First-principles data

Calculations on a Pca2_1 HfO2 (011) slab in vacuum (8 cation layers) (c as the polar axis, biaxial strain of -3%, OH⁻/H⁺ adsorbed on the positive/negative polar surfaces, 1 each per 35 Å²) with r2SCAN+rVV10 (remark: the same calculation in HSE06 missed its lab check; it may have no barrier to the lower form; sensitive to the arrangement of H; only metastable; the k-mesh can miss a band edge) yield an ionisation energy (from the bulk band edge, polarization's positive face) of 7.20 eV and an ionisation energy (from the bulk band edge, polarization's negative face) of 6.52 eV.
Calculations on a Pca2_1 ZrO2 (100) slab in vacuum (6 cation layers) (P ∥ c, 1 × (O → 2 Cl) per face, 26 Å² cell) with one-shot HSE06 on r2SCAN+rVV10 orbitals and geometries (remark: not checked against measurements; the k-mesh can miss a band edge) yield an ionisation energy (mean of both faces) of 8.96 eV, an electron affinity (mean of both faces) of 3.99 eV and a theoretical band gap (counting any surface states) of 4.97 eV.
Calculations on a Pca2_1 Hf0.5Zr0.5O2 (011) slab in vacuum (8 cation layers) (polar axis c, Hf and Zr in alternate planes, at -3% biaxial strain, bare, faces named by its polarization as cut) with one-shot HSE06 on r2SCAN+rVV10 orbitals and geometries (remark: not checked against measurements; the film left that phase as it relaxed, and what it became depends on the search; the k-mesh can miss a band edge) yield an ionisation energy (polarization's positive face) of 6.70 eV, an ionisation energy (polarization's negative face) of 6.70 eV, an electron affinity (polarization's positive face) of 1.60 eV, an electron affinity (polarization's negative face) of 1.60 eV and a theoretical band gap (counting any surface states) of 5.10 eV.